NaNdFeWO₆ in P2₁ / r2SCAN+U (remark: 4f moments left out) / net magnetic moment: 0.00 μB per atom
CsAgZrSe₃ in Cmcm / PBE / net magnetic moment: 0.00 μB per atom
CsHoF₄ in C2/m / r2SCAN+rVV10 (remark: 4f moments left out) / net magnetic moment: 0.00 μB per atom
MnNi in Pnma / r2SCAN / net magnetic moment: 0.00 μB per atom
La₂RuOsGe₂ in P4̄m2 / r2SCAN / net magnetic moment: 0.00 μB per atom
half-Heusler LiCdSb / r2SCAN+rVV10 / net magnetic moment: 0.00 μB per atom
LiBeN in P6₃/mmc / PBE / net magnetic moment: 0.00 μB per atom
CuTaF₆ in I4/m / r2SCAN / net magnetic moment: 0.00 μB per atom
RbZn4Sb4 in Cmmm / r2SCAN+rVV10 / net magnetic moment: 0.00 μB per atom
K3Rh in Fm-3m / r2SCANh / net magnetic moment: 0.00 μB per atom
Na₂CdSnSe₄ in Pc / r2SCAN+rVV10 / net magnetic moment: 0.00 μB per atom
MgCN₂ in I4̄2d / r2SCANh / net magnetic moment: 0.00 μB per atom
CsPSe₄ in C2/m / r2SCAN+rVV10 / net magnetic moment: 0.00 μB per atom
NaPr(CO₃)₂ in Pmc2₁ / PBE (remark: 4f moments left out) / net magnetic moment: 0.00 μB per atom
CsRbNiO₃ in Ama2 / r2SCAN / net magnetic moment: 0.00 μB per atom
TiVNi4Be2 in P4/mmm / r2SCAN / net magnetic moment: 0.00 μB per atom
Li₂BaSiSe₄ in I4̄2m / HSEsol / net magnetic moment: 0.00 μB per atom
Cs₂Co₂O₅ in P6₃ / r2SCAN+U / net magnetic moment: 0.00 μB per atom
W₃Ni₃SiP₂ in P6̄2m / r2SCAN / net magnetic moment: 0.00 μB per atom
YBi₂O₄Cl in P4/mmm / HSE06+D3 / net magnetic moment: 0.00 μB per atom
Y₈Fe₂As₉ in C2/m / r2SCAN / net magnetic moment: 0.00 μB per atom
NiV₂O₆ in P2₁/c / PBEsol / net magnetic moment: 0.00 μB per atom
double perovskite La₂NiRuO₆ / r2SCAN+U / net magnetic moment: 0.00 μB per atom
BaSrLuTaO₆ in I4̄ / r2SCAN / net magnetic moment: 0.00 μB per atom